Calculated properties

We ran RPBE ΔSCF on r2SCAN+rVV10 geometries on a surface Si atom (bonded to 4 Ni and Si, and to C of the adsorbate; 0.1 Å above the adsorbate-free surface's top heavy atom; one of 2 alike) beside reacted RuCp2 (rearranged) on clean (010) face of orthorhombic NiSi (Pnma, shortest axis b) (coverage 0.89 per nm²) (remark: its lab check passed, but had no case like this; the thin slab distorts; the surface is metastable, as it has a lower form; other products may be lower) and found that its Si 2p3/2 core-level binding energy (CLBE, Fermi-level reference, aligned to one measured peak) is 99.39 eV and its Si 2p3/2 relative binding energy (substrate line set to zero) is -0.29 eV. When the etch reaction MnCl2(s) + 2 CO(g) → MnCl2(CO)2(g) of periodic bulk crystal of MnCl2 [R-3m] is calculated with rev-vdW-DF2//r2SCAN+rVV10 (remark: only r2SCAN+rVV10 has a lab check's verdict; another spin state is close in energy), the energy of the overall reaction per atom removed is 1.01 eV.